Relaxed structures from a DFT study of interstitial O near the interface of amorphous HfO2 on amorphous In3GaZn2O8

They can include metastable forms and reference structures, such as a clean host or a free molecule. Learned potentials proposed many of the starting structures, and made any amorphous part.

A periodic cell (Ga20Hf80In60O321Zn40), relaxed in HSE06:
521
Lattice="11 11 0 -11 11 0 0 0 26.6804" pbc="T T T"
O -5.772 14.365 0.036
In 1.761 20.213 0.234
O 4.341 5.871 0.33
In 1.702 9.267 0.264
O 4.364 16.745 0.307
O -5.943 10.968 0.489
O 5.042 11.037 0.547
O -7.484 8.26 0.706
O 3.472 8.337 0.722
Ga 0.815 15.065 0.736
Ga 0.836 4.079 0.752
O -0.488 5.403 0.925
O -0.515 16.371 0.905
In -1.355 1.821 0.96
In -1.371 12.826 0.953
O 0.401 7.801 1.115
Zn -5.979 12.778 1.112
Zn 5.083 12.894 1.123
O 0.488 18.718 1.059
O -3.958 5.286 1.425
Zn -4.092 7.363 1.396
O -3.954 16.4 1.435
Zn 6.941 7.502 1.523
O -3.592 9.685 1.462
O 7.451 9.675 1.471
O -2.147 7.36 1.557
O -2.078 18.377 1.571
In -1.403 9.403 1.786
In -1.357 20.405 1.804
O 0.717 21.175 1.836
O 0.607 2.581 1.907
O 0.685 10.232 1.896
In -9.119 11.912 1.912
In 1.891 11.961 1.93
O 0.575 13.591 1.901
O 1.969 16.034 1.93
O 1.936 5.077 1.962
In -6.118 9.492 1.958
In 4.814 9.547 1.986
Zn -5.227 15.094 2.028
In 3.638 6.571 2.103
In 3.689 17.5 2.084
Zn -3.79 11.416 2.328
Zn 7.227 11.395 2.342
In -2.096 5.274 2.359
Ga 0.718 6.467 2.396
O -7.473 13.116 2.437
O 3.558 13.162 2.434
In -2.122 16.286 2.375
Ga 0.783 17.428 2.359
O -1.774 11.415 2.466
O 9.253 11.398 2.504
O -4.577 13.264 2.465
O 6.468 13.283 2.518
Zn 5.967 15.129 2.485
O -5.6 7.601 2.747
O -1.817 3.209 2.768
O 5.355 7.658 2.802
O -1.854 14.228 2.785
O -7.878 10.387 2.894
O 3.081 10.434 2.946
Zn 3.01 3.809 3.25
O 4.608 4.999 3.321
O 2.098 7.382 3.257
Zn 3.02 14.823 3.279
O 2.15 18.329 3.253
O 4.612 16.03 3.451
O -5.251 10.686 3.557
O 5.734 10.74 3.565
O -0.418 16.877 3.628
O -0.523 6.012 3.658
In 1.491 9.267 3.697
In 1.58 20.229 3.691
Zn -6.81 11.826 3.849
O -0.775 9.126 3.883
Zn 4.167 11.872 3.868
Zn -3.324 13.486 3.931
O -0.586 20.082 3.878
In -0.004 3.297 4.009
Zn 7.789 13.447 3.986
In -0.021 14.403 4.008
O -3.122 5.625 4.237
O 0.632 1.242 4.319
O 7.75 8.522 4.294
O 0.62 12.327 4.315
O -3.029 16.746 4.306
In -1.09 11.153 4.512
In 5.614 6.425 4.638
In 9.917 11.053 4.556
O 1.837 3.965 4.746
In -5.247 6.582 4.666
In -1.787 7.407 4.67
In -1.552 18.33 4.673
O 1.847 14.994 4.765
O -3.743 8.1 4.876
O -3.031 11.685 4.915
O 8.007 11.705 4.959
In -4.38 9.941 5.334
O 6.89 7.962 5.371
In 6.542 10.025 5.356
O -7.55 12.291 5.511
O 3.42 12.346 5.525
O -1.212 3.676 5.636
O 3.737 6.859 5.68
O 1.797 9.279 5.741
O -3.927 14.101 5.669
O 7.048 14.107 5.688
O -1.197 14.735 5.665
O 3.822 17.903 5.686
O -9.143 9.282 5.755
Ga -2.922 4.663 5.855
Ga -2.928 15.676 5.86
In 2.539 5.211 6.247
In 2.586 16.261 6.227
O 4.651 9.735 6.338
In -9.491 12.09 6.259
In 1.474 12.163 6.258
O -4.76 16.43 6.347
O -4.694 5.522 6.357
O -6.261 9.7 6.35
Ga -7.648 8.46 6.538
Ga 3.301 8.45 6.508
O -0.389 11.041 6.527
O -1.129 7.916 6.556
O 10.635 10.99 6.55
O -1.086 18.91 6.572
Ga -6.758 11.396 6.925
Ga 4.188 11.425 6.938
In -3.381 12.435 6.925
Zn -5.522 14.569 6.889
Zn 5.489 14.603 6.878
Zn 0.275 9.177 6.974
In 7.6 12.449 6.967
Zn 0.343 20.149 7.005
O -3.562 10.373 7.208
O 7.409 10.385 7.209
O -5.442 12.566 7.394
O 5.531 12.573 7.394
O 3.783 4.21 7.51
O -2.204 5.297 7.457
O 0.973 5.489 7.505
O 3.817 15.264 7.504
O -2.244 16.317 7.48
O 0.998 16.523 7.481
In -0.457 3.945 7.673
In -0.452 14.983 7.681
O 0.829 2.225 7.917
Ga -1.868 7.029 7.944
O -8.281 11.272 7.92
O 2.669 11.305 7.932
O 0.815 13.265 7.933
Ga -1.878 18.047 7.95
O -1.935 2.302 8.082
O -1.948 13.31 8.072
Zn -4.651 6.053 8.176
O 2.786 8.101 8.248
Zn -4.635 17.032 8.153
O 2.808 19.101 8.266
In -0.729 11.574 8.573
In 10.284 11.558 8.576
O -3.477 7.551 8.741
O 7.508 7.552 8.736
O -4.688 15.071 8.82
O 6.32 15.078 8.813
O 0.445 9.759 8.864
O 0.471 20.752 8.887
Zn 1.449 6.714 8.983
Zn 1.458 17.712 8.989
In -3.981 9.662 9.088
In 7.005 9.655 9.083
O -0.611 7.01 9.294
O -0.612 18.012 9.294
Zn -5.584 12.324 9.416
Zn 5.405 12.321 9.415
Zn -8.881 12.923 9.357
Zn 2.108 12.921 9.365
In 4.286 4.458 9.544
In -8.39 9.78 9.539
In 2.581 9.776 9.527
O -5.997 10.391 9.575
O 4.992 10.391 9.571
In 4.292 15.46 9.55
O -1.983 10.037 9.746
O 9.016 10.029 9.73
O -3.722 12.249 9.742
O 7.272 12.256 9.725
In -2.998 3.357 9.761
O -0.986 4.223 9.799
O -5.747 6.413 9.832
O 5.252 6.41 9.818
In -2.998 14.349 9.755
O -0.984 15.23 9.796
O -7.027 13.446 9.892
O 3.967 13.451 9.89
O 2.642 5.65 10.248
Ga -0.521 8.793 10.261
O 2.646 16.643 10.252
Ga -0.513 19.787 10.268
O -0.596 1.185 10.524
O -0.592 12.192 10.524
O 1.303 8.032 10.708
O -8.699 11.441 10.748
O 1.309 19.01 10.724
Ga -1.216 5.894 10.783
O 2.3 11.434 10.751
Ga -1.219 16.896 10.785
In -4.011 7.048 10.985
In 6.984 7.044 10.976
In 3.765 7.172 11.124
O 6.619 9.061 11.149
In 3.758 18.172 11.133
O 1.633 2.956 11.181
O -3.009 5.26 11.169
O -4.372 9.063 11.156
In 8.5 11.572 11.246
O 1.634 13.954 11.191
O -3.009 16.261 11.168
O -1.854 7.652 11.33
In -2.492 11.575 11.261
O -1.858 18.654 11.328
O -7.44 9.14 11.539
O 3.553 9.134 11.538
Ga -5.848 10.124 11.54
Ga 5.141 10.122 11.534
In -0.404 3.017 11.582
In -0.404 14.021 11.585
O -2.5 2.694 11.775
Zn -10.26 11.373 11.847
Zn 0.74 11.375 11.85
O -2.497 13.701 11.776
In -7.451 12.911 11.923
In 3.548 12.911 11.924
O 4.03 4.059 12.109
In 2.018 4.774 12.104
O -0.215 9.679 12.088
O 4.031 15.059 12.113
In 2.019 15.774 12.11
O -0.214 20.675 12.088
O -0.139 5.223 12.169
O -5.588 11.877 12.227
O 5.41 11.874 12.219
O -0.14 16.224 12.171
O -5.608 6.744 12.545
O 5.392 6.741 12.541
In 1.311 8.316 12.781
In 1.307 19.312 12.792
Zn -2.96 4.205 12.909
Zn -2.966 15.208 12.909
O -2.953 10.689 13.031
O 8.044 10.688 13.021
In -1.89 8.788 13.086
In -1.895 19.788 13.085
O -0.176 1.511 13.16
O 2.582 6.586 13.168
O -0.178 12.511 13.162
O 2.589 17.586 13.173
Ga 4.962 5.089 13.271
Ga 4.964 16.091 13.273
O -8.383 12.006 13.568
O 2.617 12.008 13.57
O -5.802 9.853 13.673
O 5.196 9.851 13.669
O -4.619 15.092 13.804
O 6.384 15.095 13.801
O -0.309 7.485 13.86
O -0.316 18.485 13.864
O 1.23 3.929 13.952
Zn -5.135 8.045 13.976
Zn 5.86 8.043 13.975
O 1.227 14.932 13.957
O -3.277 7.738 14.104
O 7.719 7.742 14.107
Hf -4.644 11.414 14.212
Hf 6.357 11.409 14.207
Zn -7.629 10.366 14.332
Zn 3.37 10.367 14.331
O -1.808 4.596 14.419
Hf -0.03 5.576 14.371
O -1.814 15.597 14.421
Hf -0.036 16.576 14.376
O 2.229 8.769 14.647
Hf 1.194 2.032 14.686
Zn -1.209 11.735 14.707
Zn 9.791 11.738 14.703
Hf 1.191 13.031 14.687
O 2.229 19.767 14.653
O 4.313 5.302 15.008
O 4.317 16.302 15.011
O -5.79 12.927 15.103
O 5.216 12.926 15.097
Hf 3.127 6.998 15.34
Hf 3.132 17.997 15.345
O -10.505 10.955 15.395
O 0.496 10.956 15.398
O -2.925 11.461 15.39
O 8.076 11.456 15.385
Zn -2.708 6.718 15.574
Zn -2.715 17.717 15.575
O -0.554 2.444 15.666
O -6.109 7.978 15.672
O 4.889 7.976 15.674
O -0.555 13.446 15.665
O 1.484 5.909 15.818
Hf -5.183 14.9 15.778
Hf 5.826 14.899 15.773
O 1.482 16.919 15.821
O -5.133 10.768 16.186
O 5.867 10.764 16.182
O -8.535 13.375 16.234
O 2.466 13.379 16.232
O -0.989 5.952 16.253
O -7.877 10.718 16.289
O 3.125 10.717 16.29
O -0.995 16.952 16.257
Hf -1.74 3.869 16.438
O -4.043 5.45 16.389
O -3.519 13.814 16.392
O 7.489 13.812 16.39
Hf -1.746 14.866 16.439
O -4.052 16.453 16.391
Hf -9.626 9.744 16.677
Hf 1.377 9.739 16.677
Hf 4.346 12.214 16.844
Hf -6.656 12.212 16.851
O -3.354 7.94 17.067
O 7.642 7.941 17.068
Hf -5.183 8.936 17.198
Hf 5.812 8.936 17.199
O 2.478 7.829 17.253
Hf -3.214 11.924 17.317
Hf 7.79 11.923 17.314
O -6.342 14.397 17.348
O 4.668 14.396 17.342
O 2.492 18.834 17.267
O -0.201 8.295 17.384
O -0.2 19.297 17.381
O 0.149 4.12 17.598
Hf 0.655 6.423 17.642
O 0.144 15.121 17.599
Hf 0.647 17.422 17.645
O -1.528 10.694 17.67
O 9.476 10.695 17.669
Hf 2.028 3.323 17.911
Hf 2.024 14.322 17.91
O -1.747 2.088 18.245
O -2.355 4.664 18.219
O -1.748 13.09 18.238
O -2.362 15.664 18.22
Hf -1.954 8.816 18.345
O -5.052 12.278 18.329
O 5.949 12.274 18.32
Hf -1.956 19.819 18.343
Hf -3.91 6.027 18.352
O -5.685 7.395 18.428
O 5.314 7.396 18.437
Hf -3.917 17.027 18.353
O -6.499 9.901 18.522
O 4.502 9.899 18.53
O -3.776 10.029 18.52
O 7.226 10.031 18.52
O -9.706 10.684 18.475
O 1.295 10.678 18.475
O 2.194 5.19 18.714
O -7.632 12.893 18.685
O 3.37 12.894 18.677
O 2.188 16.192 18.708
O 0.905 2.147 19.128
O 0.906 13.142 19.122
Hf -0.506 0.577 19.229
Hf -0.507 11.575 19.225
O -5.02 15.814 19.329
O 5.987 15.814 19.33
Hf -0.934 3.687 19.433
Hf -7.377 8.153 19.38
Hf 3.641 8.155 19.413
Hf 5.25 14 19.441
Hf -0.942 14.687 19.431
O -0.296 5.889 19.507
O -2.639 7.193 19.497
Hf -5.757 14.001 19.455
O -0.307 16.889 19.505
O -2.646 18.199 19.498
O 1.512 18.732 19.749
O 1.528 7.734 19.759
O -0.974 9.496 19.999
Hf -5.1 10.701 20.028
Hf 5.905 10.706 20.029
O -0.976 20.502 19.998
Hf -8.493 11.688 20.097
Hf 2.504 11.686 20.087
O 6.831 13.442 20.511
O -4.166 13.459 20.515
Hf 1.546 5.791 20.639
Hf 1.539 16.793 20.633
O -1.158 1.954 20.706
O -2.27 4.506 20.731
O 3.641 6.567 20.676
O -8.273 9.723 20.736
O -6.473 12.047 20.73
O 4.522 12.04 20.723
O -1.159 12.952 20.694
O -2.273 15.513 20.733
O 3.635 17.574 20.653
O 2.727 9.73 20.754
O -5.919 9.032 20.899
O 5.077 9.038 20.909
O 0.5 4.004 21.034
O -10.351 11.2 21.003
O 0.644 11.197 20.998
O 0.496 15.003 21.027
Hf -1.68 6.346 21.136
O 4.303 14.691 21.14
Hf -1.686 17.355 21.133
Hf 0.719 9.085 21.193
O -6.686 14.7 21.176
Hf 0.717 20.087 21.189
O -3.671 10.643 21.377
O 7.328 10.646 21.385
O -8.684 12.937 21.726
O 2.309 12.931 21.716
O 0.127 6.986 21.883
O 0.117 17.99 21.88
Hf -3.51 14.509 21.996
Hf 7.501 14.488 21.994
Hf 0.331 2.161 22.079
O -2.944 7.607 22.09
Hf 0.325 13.156 22.071
O -2.94 18.629 22.095
Hf 4.408 16.492 22.215
Hf 4.395 5.5 22.258
O -4.574 5.207 22.381
O -4.584 16.232 22.385
O 2.266 5.629 22.546
O 2.271 16.64 22.528
Hf -7.085 9.129 22.584
Hf 3.913 9.16 22.604
Hf -2.775 9.52 22.647
Hf 4.164 13.153 22.647
Hf 8.232 9.542 22.665
Hf -6.831 13.158 22.666
O 1.979 8.566 22.827
O -0.759 9.397 22.79
O 1.978 19.558 22.808
O -0.754 20.421 22.796
O -2.124 5.367 23.074
O -6.796 11.028 23.11
O 4.226 11.053 23.127
O -2.141 16.376 23.074
O -2.095 2.624 23.283
O -6.186 7.364 23.262
O 4.821 7.399 23.276
O -4.792 13.368 23.259
O 6.206 13.362 23.258
O -2.084 13.627 23.256
O 4.049 15.053 23.623
O 0.628 0.692 23.723
O 0.601 11.682 23.711
O -6.926 15.055 23.681
O 0.434 3.259 23.817
Hf -3.718 6.586 23.794
Hf 1.365 6.871 23.826
O 0.435 14.258 23.807
Hf -3.731 17.61 23.778
Hf 1.364 17.868 23.818
O -3.709 8.653 24.247
O -2.367 10.911 24.221
O 8.638 10.925 24.25
O 7.304 8.659 24.263
Hf -1.271 15.217 24.534
Hf -1.275 4.225 24.556
Hf -3.427 12.694 24.646
O -7.75 12.83 24.579
O 3.218 12.843 24.56
Hf -0.48 10.249 24.68
Hf 7.548 12.711 24.677
Hf -0.463 21.266 24.69
O -7.244 9.179 24.832
O 3.755 9.235 24.85
O -0.045 5.917 24.916
O -4.855 11.216 24.926
O -0.061 16.917 24.896
O -5.218 5.794 24.988
O 5.763 5.83 25.001
O 2.841 6.324 25.041
O 6.154 11.2 24.956
O 2.822 17.299 25.04
O 0.596 8.514 25.239
Hf -6.868 11.095 25.239
O 0.61 19.518 25.219
Hf 1.19 1.924 25.257
Hf 4.146 11.146 25.278
Hf 1.17 12.898 25.252
O -2.982 14.52 25.447
O -2.952 3.513 25.488
O -2.563 6.251 25.471
O -2.581 17.251 25.479
Hf 3.872 4.406 25.645
Hf -6.486 7.373 25.576
Hf 4.518 7.447 25.599
Hf 3.845 15.314 25.589
Hf -3.705 9.902 26.068
Hf 7.326 9.904 26.08
O -0.135 0.602 26.186
O -0.393 3.139 26.211
O -1.702 9.16 26.209
O -0.142 11.565 26.184
O -0.422 14.111 26.186
O -1.67 20.159 26.216
O 2.176 3.549 26.266
Zn -4.256 4.665 26.308
O 2.148 14.512 26.263
Zn -4.08 15.864 26.273
Hf -0.966 7.12 26.36
O 5.269 14.159 26.375
Hf -0.95 18.119 26.364
O -4.926 8.284 26.534
O -8.603 11.285 26.485
O 2.383 11.318 26.507
O 6.073 8.323 26.567
O -3.026 11.969 26.591
O 7.976 11.967 26.631
